Simulation summary

With r²SCAN+rVV10, we obtain for PdGa(110) (P213) covered by ScAl3(110) (Pm-3m) a separation work of 3.27 J m⁻², a d_min (film–substrate) of 2.43 Å and a V_CPD of -1.10 eV. Calculations on CaF2(110) (Fm-3m) covered by InGaSb2(100) (P-4m2) [zincblende (110)] with r²SCAN+rVV10 yield a separation work of 0.276 J m⁻², a d_min (film–substrate) of 2.18 Å and an interface dipole potential of 1.80 eV. With r²SCAN+rVV10, we obtain for P6/mmm LaCu2(10-11) on Pmc21 AlGaN2(010) [wurtzite (10-10)] (remark: this method failed a lab check: work of separation) a separation work of 2.63 J m⁻². Calculations on SrZrO3(100) (Pm-3m) covered by LiI(100) (Fm-3m), coincidence cell 3 with r²SCAN+rVV10 yield a separation work of 0.695 J m⁻², a d_min (film–substrate) of 1.78 Å and an interface dipole potential of 1.86 eV.